| compound | symmetry | functional | remark | theoretical band gap [eV] |
|---|---|---|---|---|
| RbTlBr₃ | No. 225 | HSEsol | - | 0.84 |
| ZnAlSbTe | No. 26 | HSE06 | - | 2.09 |
| NaAg2SI | Fmm2 | HSE06 | - | 1.24 |
| TmBi2O4Cl | P4/mmm | HSE06 | 4f levels left out | 2.44 |
| BaCuP | No. 194 | HSE06 | - | 0.00 |
| BeSO₄ (beryllium sulfate) | No. 152 | HSE06 | - | 9.03 |
| KCd₄As₃ | No. 166 | r2SCAN | - | 0.00 |
| Ag₂CdSnTe₄ | No. 121 | r2SCAN+rVV10 | - | 0.15 |
| TlF (thallium(I) fluoride) | No. 57 | HSE06 | - | 4.18 |
| TaFeGe | P4/nmm | r2SCAN | - | 0.00 |
| Nb4O5Cl8 | C2 | HSE06 | - | 1.83 |
| CsZnNiF₆ | No. 74 | r2SCAN+U | - | 1.12 |